Task: estimate the HSE result for a defect pair of a substitutional Ga impurity at the Sn site and a substitutional In impurity at the Sn site in rutile SnO2 (P42/mnm) (charge -1, spin 1/2, about Cs symmetry, nucleus: Sn with 6 O at 2.06 to 2.08 Å, 4.79 Å from the atom with the most spin, mean of 2 alike) (remark: the isotropic part lacks core polarization).
Answer: isotropic ¹¹⁹Sn hyperfine coupling a 10.7 MHz and axial ¹¹⁹Sn hyperfine coupling b (A∥ = a + 2b) -0.78 MHz